rev-vdW-DF2 gives SiI₃N(CH₃)₂ on Si-terminated TiSi(210) (b < c < a setting) a ΔE_ZPE upon adsorption of 0.01 eV, a sum of net atomic Bader charges over the adsorbate of -0.17 e, an adsorbate-induced work function change, one adsorbate per 0.97 nm² of -0.47 eV and a highest harmonic vibrational frequency of the adsorbate of 3024 cm^-1.
rev-vdW-DF2 predicts that Ir(111) with adsorbed CO₂ has a ΔE_ZPE upon adsorption of 0.01 eV, a sum of net atomic Bader charges over the adsorbate of -0.04 e, an adsorbate-induced work function change, one adsorbate per 1.03 nm² of -0.08 eV and a highest harmonic vibrational frequency of the adsorbate of 2326 cm^-1.
rev-vdW-DF2 gives HBr/Al₃Sc(111) with mixed Al/Sc termination (remark: some starts fell apart, so it may be short-lived) a ΔE_ZPE upon adsorption of 0.03 eV, a sum of net atomic Bader charges over the adsorbate of -0.06 e, an adsorbate-induced work function change, one adsorbate per 1.16 nm² of -0.34 eV and a highest harmonic vibrational frequency of the adsorbate of 2330 cm^-1.
rev-vdW-DF2 predicts that MoO₂ adsorbed on the Si-terminated (112) surface of tetragonal MoSi₂ has a ΔE_ZPE upon adsorption of 0.05 eV, a sum of net atomic Bader charges over the adsorbate of -1.59 e, an adsorbate-induced work function change, one adsorbate per 1.24 nm² of 0.14 eV and a highest harmonic vibrational frequency of the adsorbate of 592 cm^-1.
rev-vdW-DF2 predicts that BCl3 adsorbed on W(110) has a ΔE_ZPE upon adsorption of -0.01 eV, a sum of net atomic Bader charges over the adsorbate of -0.86 e, an adsorbate-induced work function change, one adsorbate per 1.14 nm² of -0.31 eV and a highest harmonic vibrational frequency of the adsorbate of 580 cm^-1.
rev-vdW-DF2 predicts that Ru(0001) with adsorbed CHICO (remark: some starts fell apart, so it may be short-lived) has a ΔE_ZPE upon adsorption of 0.01 eV, a sum of net atomic Bader charges over the adsorbate of -0.64 e, an adsorbate-induced work function change, one adsorbate per 1.02 nm² of -0.49 eV and a highest harmonic vibrational frequency of the adsorbate of 3030 cm^-1.
rev-vdW-DF2 predicts that Al(acac)(CH₃)₂ on the Ni(111) surface (acac: acetylacetonate) (remark: some starts fell apart, so it may be short-lived) has a ΔE_ZPE upon adsorption of -0.05 eV, a sum of net atomic Bader charges over the adsorbate of -0.61 e, an adsorbate-induced work function change, one adsorbate per 1.32 nm² of -0.62 eV and a highest harmonic vibrational frequency of the adsorbate of 3025 cm^-1.
rev-vdW-DF2 gives tmeda adsorbed on Si-terminated CoSi2(111) (tmeda: tetramethylethylenediamine) a ΔE_ZPE upon adsorption of 0.1 eV, a sum of net atomic Bader charges over the adsorbate of 0.00 e, an adsorbate-induced work function change, one adsorbate per 1.12 nm² of -1.93 eV and a highest harmonic vibrational frequency of the adsorbate of 3040 cm^-1.
rev-vdW-DF2 predicts that AlH₃/CoAl(110) with mixed Al/Co termination has a ΔE_ZPE upon adsorption of 0.05 eV, a sum of net atomic Bader charges over the adsorbate of 0.41 e, an adsorbate-induced work function change, one adsorbate per 0.91 nm² of -0.10 eV and a highest harmonic vibrational frequency of the adsorbate of 1907 cm^-1.
rev-vdW-DF2 gives EtCpH adsorbed on Mo(110) (EtCpH: 1-ethylcyclopentadiene) a ΔE_ZPE upon adsorption of -0.07 eV, a sum of net atomic Bader charges over the adsorbate of -1.04 e, an adsorbate-induced work function change, one adsorbate per 1.12 nm² of -0.83 eV and a highest harmonic vibrational frequency of the adsorbate of 3039 cm^-1.
rev-vdW-DF2 gives Al(C₂H₅)F₂ adsorbate on RuAl(100), Al-terminated a ΔE_ZPE upon adsorption of 0.01 eV, a sum of net atomic Bader charges over the adsorbate of -0.47 e, an adsorbate-induced work function change, one adsorbate per 1.07 nm² of 0.31 eV and a highest harmonic vibrational frequency of the adsorbate of 2978 cm^-1.
rev-vdW-DF2 gives atomic F adsorbed on Mo/N-terminated β-Mo2N(001) a ΔE_ZPE upon adsorption of 0.05 eV, a sum of net atomic Bader charges over the adsorbate of -0.67 e, an adsorbate-induced work function change, one adsorbate per 1.08 nm² of 0.34 eV and a highest harmonic vibrational frequency of the adsorbate of 518 cm^-1.
rev-vdW-DF2 gives Al(C₂H₅)Cl₂ adsorbed on an aluminum-terminated γ-TiAl(110) slab a ΔE_ZPE upon adsorption of 0 eV, a sum of net atomic Bader charges over the adsorbate of -1.05 e, an adsorbate-induced work function change, one adsorbate per 1.37 nm² of 0.37 eV and a highest harmonic vibrational frequency of the adsorbate of 2998 cm^-1.
rev-vdW-DF2 gives HBr adsorbate on Al₃Ti(110), Al-terminated a ΔE_ZPE upon adsorption of 0.01 eV, a sum of net atomic Bader charges over the adsorbate of -0.14 e, an adsorbate-induced work function change, one adsorbate per 1.4 nm² of 0.24 eV and a highest harmonic vibrational frequency of the adsorbate of 2017 cm^-1.
rev-vdW-DF2 gives SiHI3 adsorbed on Ru/Si-terminated CsCl-type RuSi(110) a ΔE_ZPE upon adsorption of 0 eV, a sum of net atomic Bader charges over the adsorbate of 0.11 e, an adsorbate-induced work function change, one adsorbate per 0.97 nm² of -1.02 eV and a highest harmonic vibrational frequency of the adsorbate of 2139 cm^-1.
rev-vdW-DF2 predicts that CH₄ adsorbed on Si-terminated MnP-type RhSi(011) (axes b < a < c) has a ΔE_ZPE upon adsorption of 0.02 eV, a sum of net atomic Bader charges over the adsorbate of -0.03 e, an adsorbate-induced work function change, one adsorbate per 1.58 nm² of -0.03 eV and a highest harmonic vibrational frequency of the adsorbate of 3050 cm^-1.